DFT results

We ran DFT-r2SCAN on tetragonal LiY4Se5 (#87) and found that its position of the reflectivity dip is 510 nm and its reflectivity at the bottom of the spectral dip is 5 %.
We ran r2SCAN+rVV10 on Zr2Te2Se (P-3m1) and found that its position of the reflectivity dip is 470 nm and its reflectivity at the bottom of the spectral dip is 40 %.
We ran DFT-r2SCAN on MgTa2Co2 (P4/mbm) and found that its absorptive part of the interband relative permittivity at 3 eV is 22 and its absorptive part of the interband relative permittivity at 5 eV is 11.
When orthorhombic BaCu3Ga (#74) is calculated with DFT-r2SCAN, the Ba-site Vzz is -5.73 ×10²¹ V/m², the asymmetry parameter η of the Ba EFG tensor is 0.07, the size of the Ba NMR quadrupolar coupling CQ is 32.7 MHz, the maximum barium nuclear quadrupole resonance (NQR) frequency is 16.4 MHz, the Ga-site Vzz is 5.25 ×10²¹ V/m² and the asymmetry parameter η of the Ga EFG tensor is 0.60.